Calculated properties

Calculations on Ca2Ag intermetallic (P-62m) with r²SCAN yield a 4d-projected electron count per Ag site in the occupied bands of 9.9 and an Ag 4d-band center vs. E_F (occupied states) of -5.01 eV.
With r²SCAN, we obtain for Ce4N2Se3 (C2/c) a 5d-projected electron count per Ce site in the occupied bands of 1.5, a Ce 5d-band center vs. E_F (occupied states) of -3.60 eV, a 4f-projected electron count per Ce site in the occupied bands of 1.2, a Ce 4f-band center vs. E_F (occupied states) of -0.57 eV, a 2p-projected electron count per N site in the occupied bands of 3.8 and a N 2p-band center vs. E_F (occupied states) of -3.10 eV.
With r²SCAN+U, we obtain for Lu2Mn2O7 (Fd-3m) a 5d-projected electron count per Lu site in the occupied bands of 1.1, an occupied Lu 5d band center relative to the valence band maximum of -3.20 eV, a 4f-projected electron count per Lu site in the occupied bands of 14, an occupied Lu 4f band center relative to the valence band maximum of -1.94 eV, a 3d-projected electron count per Mn site in the occupied bands of 4.7 and an occupied Mn 3d band center relative to the valence band maximum of -3.75 eV.
Calculations on CaPb2SnBr8 (calcium lead tin bromide) (P2/m) with r²SCAN+rVV10 yield a 4p-projected electron count per Br site in the occupied bands of 5.5 and an occupied Br 4p band center relative to the valence band maximum of -2.33 eV.
Calculations on CrWO4 (Pc) with r²SCAN+U yield a 3d-projected electron count per Cr site in the occupied bands of 4.0, an occupied Cr 3d band center relative to the valence band maximum of -3.56 eV, a 5d-projected electron count per W site in the occupied bands of 3.2, an occupied W 5d band center relative to the valence band maximum of -5.60 eV, a 2p-projected electron count per O site in the occupied bands of 4.9 and an occupied O 2p band center relative to the valence band maximum of -5.12 eV.
With r²SCAN, we obtain for K2PaSi3O9 (P63/m) a 3p-projected electron count per K site in the occupied bands of 6.0, an occupied K 3p band center relative to the valence band maximum of -15.69 eV, a 6d-projected electron count per Pa site in the occupied bands of 1.4, an occupied Pa 6d band center relative to the valence band maximum of -6.91 eV, a 5f-projected electron count per Pa site in the occupied bands of 1.8 and an occupied Pa 5f band center relative to the valence band maximum of -2.29 eV.
Calculations on Rb3YPu2S6 (rubidium yttrium plutonium sulfide) (C2/m) with r²SCAN+rVV10 yield a 3p-projected electron count per S site in the occupied bands of 4.8 and an occupied S 3p band center relative to the valence band maximum of -2.75 eV.
With r²SCAN, we obtain for YbAgSn intermetallic (P-6m2) a 5s-projected electron count per Sn site in the occupied bands of 1.3, a Sn 5s-band center vs. E_F (occupied states) of -7.66 eV, a 5p-projected electron count per Sn site in the occupied bands of 3.1 and a Sn 5p-band center vs. E_F (occupied states) of -2.40 eV.